At the SevenNet-0 (machine-learned potential) level, KNaBeF4 (P63) (remark: without LO-TO splitting) shows a highest zone-center phonon frequency of 837 cm⁻¹.
According to SevenNet-0 (machine-learned potential), Ni4PtCr5 (P4/mmm) (remark: without LO-TO splitting) has a highest zone-center phonon frequency of 325 cm⁻¹.
According to SevenNet-l3i5 (machine-learned potential), Ru2ScLiO6 (I-42m) (remark: without LO-TO splitting) has a highest zone-center phonon frequency of 754 cm⁻¹.
At the SevenNet-l3i5 (machine-learned potential) level, InScO3 (R32) (remark: without LO-TO splitting) shows a highest zone-center phonon frequency of 588 cm⁻¹.